Crystal; Space group; Case; Functional; Mean density of states in a window of roughly ±0.4 eV centred on E_F [states/eV per atom]
PdTi₂ZrSi₄; #6; -; TPSS; 0.594
ordered GaP₀.₅Sb₀.₅; #160; -; LDA; 0.059
TiNb₂CN₂; #6; -; r2SCAN; 0.432
GaPd₂LaSb; #129; superlattice, 1/1 stacking; optB88-vdW; 0.477